LAK on r²SCAN geometries gives a Zn atom (bonded to 4 O; 3.22 Å from the defect) at an O vacancy holding one H (charge -1; as H on metal; the missing O was bonded to 2 In and 1 Ga; nearest metals Ga at 1.5 Å, In at 1.8 Å, In at 2.3 Å, Zn at 3.1 Å and Zn at 3.2 Å) in amorphous InGaZnO4 (cooled at 3 K/ps) (remark: such values missed their lab check; a learned potential made the glass; it may ionize in a larger cell; metals trap two of the electrons, and in HSE06 such forms are almost never as stable as charge +1) a ⁶⁷Zn quadrupolar coupling constant C_Q of 43.8 MHz.
r²SCAN+rVV10 gives the etch step *RhCl + *Cl → RhCl2(g) (the Rh is an adatom, and takes Cl from the terrace) on Rh(111) + 6.0 Cl nm⁻² (terrace) (cell area 0.99 nm²) (remark: not checked against measurements; other bonds change too; r2SCAN+rVV10's magnetism here may be an artefact; the open-shell product is less sure) an E_des (from the most stable adsorbed form found) of 4.05 eV.
B2GP-PLYP-D3(BJ)//ωB97X-D3(BJ) predicts that the gas-phase dissociative ionization e⁻ + Si(CH2SiMe3)F3 → Si(CH2SiMe3)F2⁺ (rearranged) + F + 2 e⁻ (remark: not checked against measurements) has a thermochemical threshold E_th(0 K) of 12.52 eV.
rev-vdW-DF2 predicts that N(CH3)2 adlayer/ε-TaN(10-11) (N-terminated) (A = 1.12 nm²) has a work function at a coverage of 3.6 per nm² of 3.51 eV, a Bader net charge per adsorbed species (mean) at 3.6/nm² of -0.49 e, a work function at a coverage of 4.5 per nm² of 3.35 eV, a Bader net charge per adsorbed species (mean) at 4.5/nm² of -0.51 e, a work function at a coverage of 5.4 per nm² of 3.38 eV and a Bader net charge per adsorbed species (mean) at 5.4/nm² of -0.52 e.
HSE06 gives a Si dangling bond (backed by three Si, a model of the Pb1 centre) with added S near the interface of Si(001)/SiO2 interface (d_int = 0.7 Å (in Si, from interface #2)) (remark: one site in one model; the site was built around H, so may be tight; a lower structure may be missing; the passivant also bonds to other atoms; not checked against measurements) a passivation reaction energy (negative if exothermic) exchanging atoms with orthorhombic S8 (Fermi level at mid-gap of Si) of -0.40 eV and a passivation reaction energy (negative if exothermic) from H2S, releasing H2 (Fermi level at mid-gap of Si) of 0.03 eV.
DD-PBE0 on HSE06 geometries gives a H–vacancy defect pair (H_{i}–Vac_{O}) in sinoite (Si2N2O) (charge -2, spin 1/2, about C1 symmetry, nucleus: Si with 1 H at 1.56 Å, 3 N at 1.89 to 2.03 Å and 1 Si at 2.29 Å, with the most spin) (remark: the isotropic part lacks core polarization) an isotropic part of the ²⁹Si hyperfine tensor of -82.9 MHz and an anisotropic part b of the silicon-29 hyperfine interaction (where A∥ = a + 2b) of -25.9 MHz.
r²SCAN-D4//ωB97X-D3(BJ) gives the dissociative (e, 2e) ionisation of an isolated Mn(allyl) molecule into a singly charged manganese cation and neutral allyl (remark: not checked against measurements) a thermochemical threshold E_th(0 K) of 8.50 eV.
optB88-vdW//rev-vdW-DF2 predicts that CHOH* decomposition to HCO* + H* over Mo/N-terminated β-Mo2N(001) (remark: the same calculation in rev-vdW-DF2 missed its lab check; the program warned about an electronic state) has an activation barrier relative to the adsorbed reactant of 0.64 eV.
ωB97M-V/SMD//B3LYP-D4 with no outer waters gives [Zn(C2O4)2(H2O)]²⁻(aq) (trigonal bipyramidal, singlet, ligand bound by 4 carboxyl O; ligand, in any protonation state: oxalate) a net atomic charge of zinc from intrinsic atomic orbitals of 1.57 e, a mean intrinsic atomic orbital charge per oxalate ligand of -1.82 e, an IAO-derived charge of the aquo ligand of 0.06 e and a most positive IAO partial charge among the hydrogen atoms of 0.437 e.
r2SCAN gives the 14 O atoms (those within 4 Å of the defect) at interstitial H (charge -1; as H on metal; nearest metals In at 1.9 Å, In at 1.9 Å, Zn at 2.7 Å, In at 3.2 Å and In at 3.3 Å) in amorphous multicomponent oxide with In, Ga and Zn cations in a mole ratio of 3:2:1 (remark: not checked against measurements; a learned potential made the glass; usually not the lowest form at this charge; without the cell's charged background, about 0.2 eV higher per unit of positive charge) a mean O 1s binding energy shift in the initial-state approximation, relative to the same atoms without the defect of -0.20 eV.
RPBE gives an individual Ru atom on the (0001) surface of Co (unreacted with the surface) (remark: the same calculation in r2SCAN+rVV10 missed its lab check) a −E_ads, relative to the free atom (positive for stable adsorption) of 4.18 eV.
optB88-vdW//r²SCAN+rVV10 predicts that an inhibitor layer of 2,2,6,6-tetramethyl-3,5-heptanedione (enol) (bound by Hthd + OH* → C11H19O2* + H2O) on a-SiO2 (4.1 OH/nm²) (supercell area of 1.45 nm²) (remark: r2SCAN+rVV10 missed its lab check on layers' densities and losses; one patch of a glass that a learned potential made; the full layer is unfavourable at 200 °C and 100 Pa; the slab has a lower form) has a saturation coverage, until sites run out or further molecules gain over 0.6 eV less than the first of 1.4 molecules per nm².
scalar-relativistic LDA gives the Sn + Pt system (two neutral atoms in free space) (lowest potential curve found, separated-atom asymptote set to zero) (remark: not checked against measurements; lacks spin-orbit coupling, which matters here) an E_int at R = 1.1 Å of 196.1 eV, an E_int at R = 1.2 Å of 125.6 eV, an E_int at R = 1.3 Å of 80.24 eV, an E_int at R = 1.4 Å of 49.85 eV, an E_int at R = 1.5 Å of 29.41 eV and an E_int at R = 1.6 Å of 16.10 eV.
rev-vdW-DF2 with HSE06 band edges predicts that Ga replacing Si (GaSi) in zinc-blende Ge0.5Si0.5 (F-43m) (μ_i = μ_i(pure element) for every species) (remark: not checked against measurements) has a midgap formation energy of 0.06 eV and a stable charge state q at midgap E_F of -1 e.
ωB97X-D3(BJ) gives gaseous CF2BrI⁻ (doublet, anion of: bromodifluoroiodomethane) an angle F-C-I of 108 degrees.
HSE06 on r²SCAN geometries predicts that I-substituted β-Ga2O3 (C2/m, I on O sites, I/(I+O) = 2.78 at.%, 1.6×10²¹ cm⁻³) (periodic array of neutral dopants, site beside 3 Ga (1 of them tetrahedral), at the undoped r2SCAN lattice, no spin-orbit coupling) (remark: not checked against measurements; forms that distort the whole host were lower) has a zone-folding-corrected Fermi velocity ratio v_F(doped)/v_F(undoped band) of 1.04, a fraction of spectral weight remaining in the unfolded band at the Fermi surface (FS) of 88 %, a fraction of the band's weight on iodine at the Fermi surface of 1.9 % and a fraction of the band on the replaced host atom prior to doping, at the Fermi surface of 1.5 %.
HSE06 ΔSCF predicts that a Si atom (bonded to 4 O at 1.60 to 1.63 Å; 2.5 Å into the amorphous SiO2 from the SiO2/HfO2 interface nearest the channel's upper face) in a stack of HfO2/SiO2 on Si0.75Ge0.25(001) strained to Si (remark: atoms' shifts narrowly missed their lab check; one small model of the interface; the alloy is an ordered stand-in; the frozen core made Si's shifts 12% too large in test molecules; includes this model's interface dipole) has a ΔBE(Si 2p) vs. the Si0.75Ge0.25 interior mean of 3.59 eV.
ωB97M-V/SMD//B3LYP-D4 with no outer waters and a literature proton hydration energy predicts that the dissociation step [Cd(NO3)(H2O)5]⁺ = [Cd(NO3)(OH)(H2O)4] + H⁺ (aqueous) (ligand, in any protonation state: nitrate) (remark: this method missed its lab check; the method's mean absolute error on like measurements is 4.1 log units) has an acid ionization constant (pK_a) at 25 °C of 12.2 and a ΔG°_rxn(25 °C) of 69.8 kJ/mol.
one-shot HSE06 on r²SCAN+rVV10 orbitals and geometries gives a free-standing β-Ga2O3 (-201) slab (C2/m phase) with 6 cation layers (indexed on a 12.2 × 3.0 × 5.8 Å cell, 2×1 cell, with 1 × (3 O replaced by 2 N) on each face per 45 Å² cell) (remark: this method missed its lab check; the k-mesh can miss a band edge) an IP (bulk VBM, average of both sides) of 8.39 eV.
HSE06-D3(BJ)//r²SCAN+rVV10 predicts that an inhibitor layer of ethanol (bound by EtOH + OH* → C2H5O* + H2O) on amorphous WO3 slab with a surface OH density of 4.1 per nm², modeling the native oxide on tungsten (supercell area of 1.46 nm²) (remark: r2SCAN+rVV10 missed its lab check on layers' densities and losses; another form might fill its gaps; one patch of a glass that a learned potential made; this layer may not form) has a ΔE_rxn per added molecule, 2.7 → 3.4 nm⁻² of 0.01 eV and a ΔE_rxn per added molecule, 3.4 → 4.1 nm⁻² of 0.37 eV.
r²SCAN+rVV10//rev-vdW-DF2 gives TiCl4 on the Si-terminated TiSi2(111) slab (Strukturbericht C54, initial Cl adatom density 5.9 per nm²) (A = 1.36 nm²) (remark: the same calculation in rev-vdW-DF2 missed its lab check on clean surfaces; the surface itself rearranges; the layer rearranges into a higher form than its reference, and a lower one may exist) an adsorption energy E_ads (negative = bound) of -0.65 eV and an adsorption energy difference from the bare surface (positive if weaker) of 0.12 eV.
r2SCAN gives interstitial B in BN (F-43m) (in its lowest form at each charge) (remark: not checked against measurements) an algebraically smallest eigenvalue of P_ij, the elastic dipole tensor, in the 0 charge state (positive if the crystal expands) of 20.0 eV, a P_2 (q = 0), elastic dipole tensor eigenvalue with P_1 ≤ P_2 ≤ P_3 (positive for expansion) of 28.6 eV and an elastic dipole tensor, max. principal value (q = 0, > 0 for expansion) of 44.1 eV.
r²SCAN ΔSCF on r²SCAN+rVV10 geometries gives an O atom (bonded to H and C, and to 2 Hf of the surface; donating an H bond to O) of intact adsorbed EtOH on clean monoclinic HfO2(001) slab (adsorbed at a surface density of 0.95 × 10¹⁴ per cm²) (remark: not checked against measurements; the surface is metastable, as it has a lower form; at best metastable, as a reacted form is lower) a core-level O 1s binding-energy shift (relative to O bonded to H and C in gaseous EtOH) of 0.59 eV, an initial-state part of the O 1s shift (relative to O bonded to H and C in gaseous EtOH) of 2.84 eV and a final-state (screening) part of the O 1s shift (relative to O bonded to H and C in gaseous EtOH) of -2.25 eV.
LAK on r²SCAN geometries gives a Zn atom (neighbours O at 2.00, 2.01, 2.02, 2.19 and 2.45 Å; H at 1.72 Å; nearest metal Ga at 2.95 Å; 1.72 Å from the defect) at interstitial H (charge 0; as H on metal; nearest metals Zn at 1.7 Å, Zn at 1.8 Å, Ga at 3.2 Å, Ga at 3.3 Å and Ga at 3.3 Å) in amorphous Ga-Zn oxide (Ga:Zn = 1:1) (remark: a learned potential made the glass; the structure isn't a minimum in HSE06; the isotropic part lacks core polarization; this form is never the stable one in HSE06) a ⁶⁷Zn isotropic hf coupling of -38.3 MHz, a principal ⁶⁷Zn HFCC (smallest in magnitude) of -18.0 MHz, a ⁶⁷Zn HFC tensor principal value of intermediate magnitude of -37.9 MHz and a ⁶⁷Zn hyperfine coupling A_zz (largest-magnitude principal value) of -59.1 MHz.